r2SCAN+rVV10//rev-vdW-DF2 gives the reaction AlH3(N(CH3)3)* → AlH2(N(CH3)3)* + H* on Al/Rh-terminated RhAl(110) precovered with 11.9 F per nm² (1.01 nm² of surface per periodic cell) (remark: the same calculation in rev-vdW-DF2 missed its lab check on clean surfaces' barriers; the layer has a lower arrangement that the search missed; the saddle has no imaginary mode on a rigid slab; the surface itself rearranges; counts from the reactant's rearranged layer; may include a further rebuilding of the surface; any barrier to entering the layer is left out; the saddle is mainly another motion than the bond's breaking) a transition-state energy relative to the gas-phase reactant of -4.66 eV. rev-vdW-DF2 on r2SCAN+rVV10 geometries predicts that one CO2 molecule in amorphous Si30B8O72 (borosilicate glass, 4 B : 15 Si) (energetically preferred site in one glass model, centered 3.32 Å from the nearest atom of the unperturbed network, closest approach O–O at 3.08 Å) (remark: not checked against measurements; the glass is a bond-switching model) has an energy of solution from the gas phase (negative if energetically favourable) of -0.39 eV. PBEsol ΔSCF on r2SCAN+rVV10 geometries gives an F atom (bonded to Ti of the surface; one of 2 alike) of reacted XeF2 (split into Xe (with no bond to the surface) and 2 × F (on Ti)) on hydroxylated (001) surface of anatase TiO2 with 4.7 terminal OH groups per nm² (adsorbed at a surface density of 0.78 × 10¹⁴ per cm²) (remark: not checked against measurements; the real surface's full reconstruction is left out; other products may be lower) a F 1s core-level shift (CLS) from the line of F bound to Xe in gas-phase XeF2 of -2.08 eV. r2SCAN+rVV10 gives the band of the symmetric N-C stretch of CH3 bonded to N (one mode per cell) at the reacting site after the step O-H* + SiMe2(NMe2)2 → O-SiMe2(NMe2)* + HNMe2 on α-cristobalite SiO2(101) with 4.9 single silanols per nm² (1.6 nm² cell) (remark: not checked against measurements; the product may have lower forms) an infrared intensity I_⊥ (per cell, field perpendicular to the surface plane) of 12 km/mol. ωB97M-V/SMD//B3LYP-D4 with no outer waters gives the aqueous conversion of [Cd(C2H3N3)2(H2O)4]²⁺ (octahedral, singlet, ligand bound by 2 ring N, protonated at ring N ×2) to [Cd(C2H3N3)2(H2O)3]²⁺ (trigonal bipyramidal, singlet, ligand bound by 2 ring N, protonated at ring N ×2) (balanced by liquid water; ligand, in any protonation state: 1,2,4-triazole) (remark: not checked against measurements) a standard-state Gibbs free energy change (25 °C) of 11.9 kJ/mol. PBEsol on rescaled r2SCAN geometries gives a bromine interstitial defect in dititanium nitride (space group #136) (Br2 partial pressure of 1 bar, provided no compound precipitates) (remark: not checked against measurements) a common logarithm of the equilibrium Br-to-host atom ratio in solid solution at 100 °C of -52.8, a common logarithm of the equilibrium Br-to-host atom ratio in solid solution at 400 °C of -31.3 and a common logarithm of the equilibrium Br-to-host atom ratio in solid solution at 800 °C of -21.3. binary-encounter-Bethe (BEB) theory on G0W0 levels//ωB97X-D3(BJ) predicts that gaseous Al(NEt2) (name: (diethylamido)aluminium) (remark: not checked against measurements) has a k_iz (Maxwellian, T_e = 2 eV) of 1.1e-15 m³/s, a k_iz (Maxwellian, T_e = 3 eV) of 6.3e-15 m³/s, a k_iz (Maxwellian, T_e = 5 eV) of 3.2e-14 m³/s and a k_iz (Maxwellian, T_e = 10 eV) of 1.4e-13 m³/s. LAK on r2SCAN geometries predicts that a Ga atom (bonded to 5 O; 3.16 Å from the defect) at interstitial H (charge -1; as H on metal; nearest metals Ga at 1.6 Å, Ga at 2.7 Å, Ga at 3.2 Å, Ga at 3.2 Å and Zn at 3.4 Å) in a-Ga-Zn-O (cation ratio Ga:Zn = 5:1) (remark: such values missed their lab check; a learned potential made the glass; usually not the lowest form at this charge; includes a lasting rearrangement of the glass) has a ⁷¹Ga NMR quadrupolar coupling parameter C_Q of -15.6 MHz. HSE gives Ag on Sb's site in stibnite Sb2S3 (space group Pnma) (on the 4c site with 6 S neighbours at a mean 2.84 Å) a distance between Ag and its nearest neighbor S in the +2 charge state of 2.39 Å, an off-center distance of the Ag dopant, charge state +2 of 0.97 Å, a distance between Ag and its nearest neighbor S in the +1 charge state of 2.48 Å, an off-center distance of the Ag dopant, charge state +1 of 0.76 Å, a distance between Ag and its nearest neighbor S in the 0 charge state of 2.61 Å and an off-center distance of the Ag dopant, charge state 0 of 0.93 Å. DD-r2SCAN gives a pair made of silicon on the nitrogen site and a hydrogen interstitial defect in beta-silicon nitride (at the N site with 3 Si neighbors (average distance 1.74 Å), spin moment 0 μB in the 0 charge state and 1 μB in the -1 charge state) (remark: one charge is never the lowest (negative U); one vibration describes it poorly; such barriers missed their lab check, and real ones can be far lower) an electron capture barrier E_b (classical, CCD, initial charge state q = 0) of 0.05 eV and an electron capture barrier from Marcus theory (initial charge state 0) of 0.00 eV. r²SCAN predicts that an O atom (bonded to 2 In and 1 Ga; 3.39 Å from the defect) at an O vacancy holding one H (charge +1; as H on metal; the missing O was bonded to 1 In and 2 Ga; nearest metals Ga at 1.8 Å, In at 2.2 Å, Ga at 2.5 Å, Ga at 3.4 Å and Ga at 3.8 Å) in amorphous indium gallium zinc oxide with an atomic ratio of In:Ga:Zn = 2:3:1 (remark: such values missed their lab check; a learned potential made the glass) has an oxygen-17 quadrupolar coupling C_Q of -3.48 MHz and an asymmetry parameter of the nuclear quadrupole interaction of 0.47. r2SCAN+rVV10 predicts that an SnS-type monolayer of SnSiSSe (Si and S above, Sn and Se below) (second-lowest form kept from a search in a 2×2 cell, on the polar form's lattice, space group P1) (remark: not checked against measurements; only roughly relaxed, and may have returned to the polar or another known form) has an absolute electrostatic potential step across it of 0.70 V and an out-of-plane distance Δz between the two surface atomic planes of 3.29 Å. r²SCAN predicts that an In atom (bonded to 4 O at 2.03 to 2.14 Å) in a-In-Zn-O (cation ratio In:Zn = 2:1) (defect-free, melt-quenched sample 5) (remark: such values missed their lab check, which had only other elements; a learned potential made the glass; the sign means little, as η is near 1) has a C_Q (e²qQ/h) of ¹¹⁵In of -380 MHz and an asymmetry parameter of the nuclear quadrupole interaction of 0.97. GGA-PBEsol predicts that Pt_{i} migration in rutile germania (space group #136) (path: the lowest for long-range travel along one line, charge +2) (remark: not checked against measurements) has a lowest eigenvalue of the saddle-point elastic dipole tensor relative to the orientation-averaged ground state (positive for lattice expansion) of -25.1 eV, a middle eigenvalue of ΔP = P_saddle − ⟨P_ground state⟩, with ⟨ ⟩ the average over orientations (positive for lattice expansion) of 4.0 eV and a maximum eigenvalue of the elastic dipole difference P_saddle − ⟨P_gs⟩, with ⟨ ⟩ the average over orientations (positive = expansive) of 4.0 eV. HSE predicts that a platinum interstitial defect in rutile magnesium fluoride (remark: a lower state may be missing; spin-orbit coupling matters here, and is left out; less sure for a partly filled d or f shell; the carriers may be the host's own; a charge may not be stable; the host's gap may be too narrow; this method missed its lab check) has a transition level ε(4+/3+) measured from the VBM of 1.18 eV and a transition level ε(4+/3+) measured down from the CBM of 8.28 eV. RPBE on rescaled r2SCAN geometries predicts that fluorine trapped by the zirconium vacancy in zirconium diboride (space group #191) (remark: not checked against measurements) has a common logarithm of the vacancy content per matrix atom that puts half of the F in F–vacancy complexes at 100 °C of -44.6, a common logarithm of the vacancy content per matrix atom that puts half of the F in F–vacancy complexes at 400 °C of -25.4 and a common logarithm of the vacancy content per matrix atom that puts half of the F in F–vacancy complexes at 800 °C of -16.5. rev-vdW-DF2//r2SCAN+rVV10 predicts that the reaction H2(g) + Cl* → H* + HCl(g) (exchange with a surface group; the molecule's H atom bonds to the surface group's Cl atom, and the rest of the molecule stays on the surface) at a surface In atom on otherwise clean InAs(110) surface (co-adsorbed H on an adjacent As, slab supercell with 1.57 nm² surface area per side) (remark: not checked against measurements; a lower path may exist) has an activation barrier relative to the adsorbed state of 1.60 eV, a transition state energy with respect to the isolated reactants of 1.52 eV and a reverse barrier from the adsorbed products of 0.51 eV. LAK gives Nb on Hf's site in a stack of monoclinic HfO2(010) between Mo(110) electrodes (2.4 Å from the electrode's outer plane at interface 1, at a site bonded to 1 Mo + 5 O, 9.4×10¹³ per cm²) (remark: one site in one model; includes another atom's leaving its site; only its sign was checked against measurements) a ΔΦ_B,n (> 0 when the effective work function increases) of 0.06 eV. optB88-vdW//rev-vdW-DF2 gives SiF adsorbed on Pt(111) (remark: the same calculation in rev-vdW-DF2 missed its lab check) a formation energy taking HF(g), SiH4(g) and H2(g) as reference states of -3.47 eV. HSE06 ΔSCF on r2SCAN geometries gives a pair made of a chlorine-for-selenium substitution and a hydrogen interstitial defect in cubic zinc selenide (charge 0, atom: Cl with 4 Zn at 2.37 to 2.94 Å, part of the defect) (remark: such values missed their lab check, which had only other elements) a Cl 2p XPS chemical shift vs. Cl on the Se site (q = +1) of -0.99 eV. r²SCAN gives cerium dioxide (space group #225) (CaF2-type, under pure shear stress on (001) along [110]) (remark: on a k-mesh that may miss the band edges; past the first instability in r2SCAN) a theoretical bandgap under a shear strain of 21% of 2.23 eV. transition-state theory on ωB97M-V//r2SCAN+rVV10 predicts that the reaction PH3(g) → PH2* + H* (dissociative adsorption; PH2 goes to the Ga atom and H to the As atom) at two bonded surface atoms (bare Ga and bare As) on GaAs (110) (clean surface, in-plane strain +3.0%) (cell cross-section 1.44 nm² parallel to the surface) (remark: r2SCAN+rVV10 missed its lab check on barriers) has a log₁₀ of the rate of crossing the barrier from the gas, per free site, in s⁻¹, at p = 1 Torr and T = 400 °C of -3.6, a log₁₀ of the rate of crossing the barrier from the gas, per free site, in s⁻¹, at p = 1 Torr and T = 550 °C of -2.5, a log₁₀ of the rate of crossing the barrier from the gas, per free site, in s⁻¹, at p = 1 Torr and T = 700 °C of -1.6, a log k (base 10, s⁻¹) referenced to the adsorbed state, T = 400 °C of 1.2, a log k (base 10, s⁻¹) referenced to the adsorbed state, T = 550 °C of 3.3 and a log k (base 10, s⁻¹) referenced to the adsorbed state, T = 700 °C of 4.7. PBE0-D3(BJ)//ωB97X-D3(BJ) predicts that the gas-phase dissociative electron attachment e⁻ + TiCl4(thf) → TiCl3(thf) + Cl⁻ (thf: tetrahydrofuran) (remark: not checked against measurements) has a thermodynamic threshold energy at 0 K of -0.47 eV. r2SCAN+rVV10 gives a single Na adatom on monolayer WSe2 (remark: this method missed its lab check on barriers) an E_a for hopping along the fast-diffusion direction of 0.070 eV.